Simulation summary

Compound & Symmetry & System & Method & Remark & Result \\
\hline
Ga2Fe2YC & P4/mmm, tetragonal & (001) in-plane biaxial strain of +3% & WC & - & DOS within ~0.2 eV of E_F 0.835 states/eV per atom \\
Ga3InSb4 & Cm, monoclinic & - & PET-OMat-S (machine-learned potential) & - & volume per atom 31.6 A^3/atom \\
BaNiPF & P4/nmm & +1.6% biaxial strain in the (001) plane & r²SCAN+SOC & - & DOS within ~0.2 eV of E_F 0.371 states/eV per atom; total energy per atom referenced to zero strain 2.521 meV/atom; ⟨σ_∥⟩ (tension positive) 1.545 GPa \\
SnGeSe4 & C2, monoclinic & - & HSE06 hybrid DFT & doubtful: it includes the strain energy of another functional's geometry & formation energy referenced to the I-42d phases of GeSe2 and SnSe2 -2.260 meV/atom \\